Computed values

Task: estimate the rev-vdW-DF2//r2SCAN+rVV10 result for the reaction Si2H6(g) → Si2H5* + H* (dissociative adsorption) at the two atoms of one dimer (bare Ge and bare Ge) on clean Si(001)-(2×1) surface (in-plane supercell area 2.36 nm²) (remark: not checked against measurements).
Answer: pre-reaction adsorption energy, negative when bound -0.58 eV and E(product) − E(separated reactants) -1.60 eV

Q: What does rev-vdW-DF2//r2SCAN+rVV10 give for the reaction SiH3CH3(g) → SiH2CH3* + H* (dissociative adsorption) at two neighbouring rebonded atoms at a step's foot (bare Si and bare Si) on otherwise H-covered Si(001)-2×1 with rebonded SB steps (4.73 nm² cell) (remark: not checked against measurements)?
A: The pre-reaction adsorption energy, negative when bound is -0.53 eV and the E(product) − E(separated reactants) is -2.52 eV.

Q: What does HSE06-D3(BJ)//r2SCAN+rVV10 give for the reaction O-SiHMe2* + H2O → O-SiMe2(OH)* + H2 (co-reactant's ligand exchange; following O-H* + SiH2Me2 → O-SiHMe2* + H2; the grafted Si is bonded to one O of the surface) on amorphous SiO2 with 4.1 OH/nm² (in-plane supercell area 1.45 nm²) (remark: not checked against measurements; one patch of a glass that a learned potential made)?
A: The pre-reaction adsorption energy, negative when bound is -0.48 eV, the reaction energy after desorption of the gaseous product, relative to the separated reactants is -1.17 eV, the reaction energy ΔE, separated reactants → separated products, at the most favorable site found is -1.24 eV, the reaction energy to the adsorbed product state, referenced to the separated reactants, before desorption is -1.23 eV and the desorption energy of the gas-phase product is 0.06 eV.